Computed values

| formula | case | functional | result |
|---|---|---|---|
| second activated complex formed as H3PO4 breaks the Si–N bond of Si(OH)3–NH2 (a cluster mimicking silicon nitride) in aqueous medium | 3 further explicit waters, etchant at 1 mol/L, associative path; at this point: Si-N breaks | ωB97M-V/SMD//B3LYP-D4 | Si(central)–N(leaving) Wiberg index 0.15; net atomic charge of the silicon centre from intrinsic atomic orbitals 1.92 e; IAO partial charge of the leaving nitrogen atom -0.84 e |
| fourth intermediate in the aqueous cleavage of the Si-N bond of Si(NH2)2F-NH2 (a cluster model of silicon nitride) by H3PO4 | 3 further explicit waters, etchant at 1 mol/L, associative path; at this point: adduct | ωB97M-V/SMD//B3LYP-D4 | Si(central)–N(leaving) Wiberg index 0.50; net atomic charge of the silicon centre from intrinsic atomic orbitals 1.83 e; IAO partial charge of the leaving nitrogen atom -0.77 e |
| ninth transition state in the aqueous cleavage of the Si-N bond of Si(NH2)3-NHSi(OH)3 (a cluster model of silicon nitride) by water (helped by H3PO4) | 3 further explicit waters, etchant at 1 mol/L, associative path; at this point: H transfer | ωB97M-V/SMD//B3LYP-D4 | Si(central)–N(leaving) Wiberg index 0.44; net atomic charge of the silicon centre from intrinsic atomic orbitals 1.75 e; IAO partial charge of the leaving nitrogen atom -0.96 e |
| first transition state in the aqueous cleavage of the Si-N bond of Si(SiH3)(NH2)2-NHSiH3 (a cluster model of silicon-rich nitride) by F⁻ | 3 further explicit waters, etchant at 1 mol/L, associative path; at this point: Si-F forms | ωB97M-V/SMD//B3LYP-D4 | Si(central)–N(leaving) Wiberg index 0.73; net atomic charge of the silicon centre from intrinsic atomic orbitals 1.37 e; IAO partial charge of the leaving nitrogen atom -1.19 e; Wiberg bond index (WBI) for the incipient Si–F bond 0.15 |
| TS2 for cleavage of the Si–N bond of the SiCN model cluster Si(CH2SiH3)(OH)2-NHSiH3 by H3PO4 in water | 3 further explicit waters, etchant at 1 mol/L, associative path; at this point: Si-N breaks | ωB97M-V/SMD//B3LYP-D4 | Si(central)–N(leaving) Wiberg index 0.25; net atomic charge of the silicon centre from intrinsic atomic orbitals 1.77 e; IAO partial charge of the leaving nitrogen atom -0.96 e |
| fifth transition state in the aqueous cleavage of the Si-N bond of Si(OSiH3)2(NH2)-NHSiH3 (a cluster model of silicon oxynitride) by HF2⁻ | 3 further explicit waters, etchant at 1 mol/L, associative path; at this point: Si-N breaks | ωB97M-V/SMD//B3LYP-D4 | Si(central)–N(leaving) Wiberg index 0.11; net atomic charge of the silicon centre from intrinsic atomic orbitals 1.87 e; IAO partial charge of the leaving nitrogen atom -0.99 e |
| second transition state in the aqueous cleavage of the Si-N bond of Si(NH2)3-NH2 (a cluster model of silicon nitride) by H2O2 (keeping its O-O bond) | 3 further explicit waters, etchant at 1 mol/L, associative path; at this point: Si-N breaks | ωB97M-V/SMD//B3LYP-D4 | Si(central)–N(leaving) Wiberg index 0.11; net atomic charge of the silicon centre from intrinsic atomic orbitals 1.77 e; IAO partial charge of the leaving nitrogen atom -0.85 e |
| first transition state in the aqueous cleavage of the Si-N bond of Si(NH2)F2-NH2 (a cluster model of silicon nitride) by water | 3 further explicit waters, in pure water, associative path; at this point: Si-O forms | ωB97M-V/SMD//B3LYP-D4 | Si(central)–N(leaving) Wiberg index 0.82; net atomic charge of the silicon centre from intrinsic atomic orbitals 1.97 e; IAO partial charge of the leaving nitrogen atom -1.04 e; Wiberg bond index (WBI) for the incipient Si–O bond 0.04 |
| third intermediate in the aqueous cleavage of the Si-N bond of Si(NHSiH3)2F-NHSiH3 (a cluster model of silicon nitride) by water (helped by NH4⁺) | 3 further explicit waters, etchant at 1 mol/L, associative path; at this point: adduct | ωB97M-V/SMD//B3LYP-D4 | Si(central)–N(leaving) Wiberg index 0.81; net atomic charge of the silicon centre from intrinsic atomic orbitals 1.79 e; IAO partial charge of the leaving nitrogen atom -1.17 e; WBI(Si–O, new bond) 0.45 |
| second intermediate in the aqueous cleavage of the Si-N bond of SiH(OH)2-NHSiH3 (a cluster model of silicon nitride) by F⁻ | 3 further explicit waters, etchant at 1 mol/L, associative path; at this point: adduct | ωB97M-V/SMD//B3LYP-D4 | Si(central)–N(leaving) Wiberg index 0.37; net atomic charge of the silicon centre from intrinsic atomic orbitals 1.65 e; IAO partial charge of the leaving nitrogen atom -0.96 e; WBI(Si–F, new bond) 0.49 |
| the third intermediate in the aqueous cleavage of the Si-N bond of Si(OH)3-N(SiH3)2 (a cluster model of silicon nitride) by two HF | 3 further explicit waters, etchant at 1 mol/L, its parts already together, associative path; at this point: adduct | ωB97M-V/SMD//B3LYP-D4 | Si(central)–N(leaving) Wiberg index 0.42; net atomic charge of the silicon centre from intrinsic atomic orbitals 1.90 e; IAO partial charge of the leaving nitrogen atom -1.09 e; WBI(Si–F, new bond) 0.59 |
| second transition state in the aqueous cleavage of the Si-N bond of SiF3-NHSiH3 (a cluster model of silicon nitride) by two HF | 3 further explicit waters, etchant at 1 mol/L, its parts already together, associative path; at this point: H transfer | ωB97M-V/SMD//B3LYP-D4 | Si(central)–N(leaving) Wiberg index 0.65; net atomic charge of the silicon centre from intrinsic atomic orbitals 2.03 e; IAO partial charge of the leaving nitrogen atom -1.10 e |
| first intermediate in the aqueous cleavage of the Si-N bond of Si(OH)3-NHSiH3 (a cluster model of silicon nitride) by H2O2 (keeping its O-O bond) | 3 further explicit waters, etchant at 1 mol/L, associative path; at this point: adduct | ωB97M-V/SMD//B3LYP-D4 | Si(central)–N(leaving) Wiberg index 0.65; net atomic charge of the silicon centre from intrinsic atomic orbitals 1.81 e; IAO partial charge of the leaving nitrogen atom -1.15 e |
| second activated complex formed as NH3 breaks the Si–N bond of Si(NHSiH3)2(OH)–NHSiH3 (a cluster mimicking silicon nitride) in aqueous medium | 3 further explicit waters, etchant at 1 mol/L, associative path; at this point: Si-N breaks | ωB97M-V/SMD//B3LYP-D4 | Si(central)–N(leaving) Wiberg index 0.22; net atomic charge of the silicon centre from intrinsic atomic orbitals 1.74 e; IAO partial charge of the leaving nitrogen atom -0.95 e |
| the fifth intermediate in the aqueous cleavage of the Si-N bond of SiF3-NHSiH3 (a cluster model of silicon nitride) by water (helped by F⁻) | 3 further explicit waters, etchant at 1 mol/L, associative path; at this point: adduct | ωB97M-V/SMD//B3LYP-D4 | Si(central)–N(leaving) Wiberg index 0.41; net atomic charge of the silicon centre from intrinsic atomic orbitals 1.94 e; IAO partial charge of the leaving nitrogen atom -0.94 e |
| second intermediate species in Si–N bond rupture via H3PO4 attack on Si(NH2)2F-NHSiH3 (a molecular model of silicon nitride) in water | no further explicit waters, etchant at 1 mol/L, associative path; at this point: adduct | ωB97M-V/SMD//B3LYP-D4 | Si(central)–N(leaving) Wiberg index 0.47; net atomic charge of the silicon centre from intrinsic atomic orbitals 1.84 e; IAO partial charge of the leaving nitrogen atom -0.94 e; WBI(Si–O, new bond) 0.65 |
| transition state 1 of the aqueous Si(NHSiH3)(NH2)2-NHSiH3 + H3PO4 reaction (Si-N cleavage, silicon nitride cluster model) | 3 further explicit waters, etchant at 1 mol/L, associative path; at this point: Si-O forms | ωB97M-V/SMD//B3LYP-D4 | Si(central)–N(leaving) Wiberg index 0.82; net atomic charge of the silicon centre from intrinsic atomic orbitals 1.73 e; IAO partial charge of the leaving nitrogen atom -1.16 e; Wiberg bond index (WBI) for the incipient Si–O bond 0.21 |
| the seventh transition state in the aqueous cleavage of the Si-N bond of Si(NH2)3-N(SiH3)2 (a cluster model of silicon nitride) by water (helped by HF) | 3 further explicit waters, etchant at 1 mol/L, associative path; at this point: Si-N breaks | ωB97M-V/SMD//B3LYP-D4 | Si(central)–N(leaving) Wiberg index 0.18; net atomic charge of the silicon centre from intrinsic atomic orbitals 1.75 e; IAO partial charge of the leaving nitrogen atom -1.14 e |
| the fourth transition state in the aqueous cleavage of the Si-N bond of Si(NHSiH3)2(OH)-NHSiH3 (a cluster model of silicon nitride) by water (helped by ethylenediamine) | 3 further explicit waters, etchant at 1 mol/L, associative path; at this point: Si-N breaks | ωB97M-V/SMD//B3LYP-D4 | Si(central)–N(leaving) Wiberg index 0.21; net atomic charge of the silicon centre from intrinsic atomic orbitals 1.77 e; IAO partial charge of the leaving nitrogen atom -0.97 e |
| first intermediate in the aqueous cleavage of the Si-N bond of Si(OH)2-NH in the ring Si(OH)2NH(SiH2NH)3 (a cluster model of silicon nitride) by HF2⁻ | 3 further explicit waters, etchant at 1 mol/L, associative path; at this point: adduct | ωB97M-V/SMD//B3LYP-D4 | Si(central)–N(leaving) Wiberg index 0.74; net atomic charge of the silicon centre from intrinsic atomic orbitals 1.80 e; IAO partial charge of the leaving nitrogen atom -1.18 e; WBI(Si–F, new bond) 0.38 |
| first transition state in the aqueous cleavage of the Si-N bond of Si(NHSiH3)2F-NHSiH3 (a cluster model of silicon nitride) by HO2⁻ (keeping its O-O bond) | 3 further explicit waters, etchant at 1 mol/L, associative path; at this point: Si-O forms | ωB97M-V/SMD//B3LYP-D4 | Si(central)–N(leaving) Wiberg index 0.80; net atomic charge of the silicon centre from intrinsic atomic orbitals 1.82 e; IAO partial charge of the leaving nitrogen atom -1.19 e; Wiberg bond index (WBI) for the incipient Si–O bond 0.06 |
| third intermediate in the aqueous cleavage of the Si-N bond of Si(NH2)3-NHSi(OH)3 (a cluster model of silicon nitride) by acid hydrolysis with H3O⁺ | 3 further explicit waters, etchant at 1 mol/L, associative path; at this point: adduct | ωB97M-V/SMD//B3LYP-D4 | Si(central)–N(leaving) Wiberg index 0.75; net atomic charge of the silicon centre from intrinsic atomic orbitals 1.75 e; IAO partial charge of the leaving nitrogen atom -1.21 e; WBI(Si–O, new bond) 0.72 |
| TS3 for NH3-assisted Si–N hydrolysis of Si(NHSiH3)2(OH)-NHSiH3 (Si3N4 cluster model) in water | 3 further explicit waters, etchant at 1 mol/L, associative path; at this point: H transfer | ωB97M-V/SMD//B3LYP-D4 | Si(central)–N(leaving) Wiberg index 0.56; net atomic charge of the silicon centre from intrinsic atomic orbitals 1.74 e; IAO partial charge of the leaving nitrogen atom -1.03 e |
| fourth intermediate in the aqueous cleavage of the Si-N bond of Si(NHSiH3)(NH2)2-NHSiH3 (a cluster model of silicon nitride) by acid hydrolysis with H3O⁺ | 3 further explicit waters, etchant at 1 mol/L, associative path; at this point: adduct | ωB97M-V/SMD//B3LYP-D4 | Si(central)–N(leaving) Wiberg index 0.42; net atomic charge of the silicon centre from intrinsic atomic orbitals 1.74 e; IAO partial charge of the leaving nitrogen atom -0.93 e; WBI(Si–O, new bond) 0.76 |
| the second intermediate in the aqueous cleavage of the Si-N bond of Si(OH)3-N(SiH3)2 (a cluster model of silicon nitride) by H2F3⁻ | 3 further explicit waters, etchant at 1 mol/L, associative path; at this point: adduct | ωB97M-V/SMD//B3LYP-D4 | Si(central)–N(leaving) Wiberg index 0.31; net atomic charge of the silicon centre from intrinsic atomic orbitals 1.90 e; IAO partial charge of the leaving nitrogen atom -1.12 e; WBI(Si–F, new bond) 0.53 |
| the third transition state in the aqueous cleavage of the Si-N bond of Si(NH2)2F-NH2 (a cluster model of silicon nitride) by water | 3 further explicit waters, in pure water, associative path; at this point: Si-N breaks | ωB97M-V/SMD//B3LYP-D4 | Si(central)–N(leaving) Wiberg index 0.18; net atomic charge of the silicon centre from intrinsic atomic orbitals 1.86 e; IAO partial charge of the leaving nitrogen atom -0.82 e |
| TS2 for H3PO4-assisted Si–N hydrolysis of Si(NH2)F2-NHSiH3 (Si3N4 cluster model) in water | 3 further explicit waters, etchant at 1 mol/L, associative path; at this point: Si-O forms | ωB97M-V/SMD//B3LYP-D4 | Si(central)–N(leaving) Wiberg index 0.72; net atomic charge of the silicon centre from intrinsic atomic orbitals 1.91 e; IAO partial charge of the leaving nitrogen atom -1.18 e; Wiberg bond index (WBI) for the incipient Si–O bond 0.07 |
| fifth intermediate in the aqueous cleavage of the Si-N bond of Si(NH2)2(OH)-NHSiH3 (a cluster model of silicon nitride) by H2F3⁻ | 3 further explicit waters, etchant at 1 mol/L, associative path; at this point: adduct | ωB97M-V/SMD//B3LYP-D4 | Si(central)–N(leaving) Wiberg index 0.41; net atomic charge of the silicon centre from intrinsic atomic orbitals 1.83 e; IAO partial charge of the leaving nitrogen atom -0.95 e |
| IM2 along the aqueous-phase pathway for Si–N bond breaking by the HF2⁻ anion in the Si(NH2)F2-N(SiH3)2 cluster model of silicon nitride | 3 further explicit waters, etchant at 1 mol/L, associative path; at this point: adduct | ωB97M-V/SMD//B3LYP-D4 | Si(central)–N(leaving) Wiberg index 0.77; net atomic charge of the silicon centre from intrinsic atomic orbitals 1.95 e; IAO partial charge of the leaving nitrogen atom -1.32 e |
| the first transition state in the aqueous cleavage of the Si-N bond of SiF3-N(SiH3)2 (a cluster model of silicon nitride) by acid hydrolysis with H3O⁺ | 3 further explicit waters, etchant at 1 mol/L, associative path; at this point: Si-O forms | ωB97M-V/SMD//B3LYP-D4 | Si(central)–N(leaving) Wiberg index 0.82; net atomic charge of the silicon centre from intrinsic atomic orbitals 2.03 e; IAO partial charge of the leaving nitrogen atom -1.35 e; Wiberg bond index (WBI) for the incipient Si–O bond 0.13 |
| third transition state in the aqueous cleavage of the Si-N bond of Si(NH2)3-NH2 (a cluster model of silicon nitride) by water (helped by ethylenediamine) | 3 further explicit waters, etchant at 1 mol/L, associative path; at this point: Si-N breaks | ωB97M-V/SMD//B3LYP-D4 | Si(central)–N(leaving) Wiberg index 0.20; net atomic charge of the silicon centre from intrinsic atomic orbitals 1.74 e; IAO partial charge of the leaving nitrogen atom -0.81 e |
| third intermediate in the aqueous cleavage of the Si-N bond of Si(NH2)2F-NH2 (a cluster model of silicon nitride) by HF with H3O⁺ | 3 further explicit waters, etchant at 1 mol/L, its parts already together, associative path; at this point: adduct | ωB97M-V/SMD//B3LYP-D4 | Si(central)–N(leaving) Wiberg index 0.46; net atomic charge of the silicon centre from intrinsic atomic orbitals 1.86 e; IAO partial charge of the leaving nitrogen atom -0.75 e; WBI(Si–O, new bond) 0.44 |